First-principles data

Ca3Rh2Bi3 (Cmcm)
functional: r2SCAN+rVV10
computed energy gap: 0.0 eV

Ge3SbTe6 (P2_1/m)
functional: r2SCAN+rVV10
density: 6.22 g/cm3
energy relative to the most stable decomposition products: 99 meV/atom
cohesive energy: 2.96 eV per atom
total DOS at the Fermi energy: 0.22 per eV per atom